Compound	Symmetry	System	Functional	Remark	Result
HfZr2Cu	P4/mmm	-	hybrid DFT (HSE06)	doubtful: it includes the strain energy of another functional's geometry	heat of formation -0.05 eV atom⁻¹
Sc6Co3AsP2	C2	-	DFT (r2SCAN)	-	volume per atom 16.7 Å³ per atom
SbAsTe3	Pm	67% unlike-species pairs, Pm ordering	PET-OMat-S+D3(BJ) (machine-learned potential)	-	total-energy difference E − E(ordered P21/m) 6.143 meV per atom
PbSn2MgTe4	P2/m	-	hybrid DFT (HSE06)	doubtful: the gap is so narrow that the bands may be inverted	mh* (harmonic average over directions) 0.065 m0